SevenNet-l3i5 (machine-learned potential) run on Rh2AgGe [P4/mmm], P4/mmm order with 33% unlike pairs finished: total-energy difference E − E(ordered Fm-3m) = -72.69 meV/atom
optB86b-vdW run on Ti2MoRh [Pm-3m] (remark: doubtful: it includes the strain energy of another functional's geometry) finished: total-energy difference E − E(ordered Fm-3m) = 0.750 meV/atom
PET-OMat-S (machine-learned potential) run on Sr2AgBi [P4/mmm], P4/mmm configuration, 67% heteroatomic pairs finished: total-energy difference E − E(ordered Fm-3m) = 47.36 meV/atom
HSE06 run on ZrCo2Al [P4/mmm], P4/mmm configuration, 33% heteroatomic pairs (remark: doubtful: it includes the strain energy of another functional's geometry) finished: total-energy difference E − E(ordered Fm-3m) = 400.0 meV/atom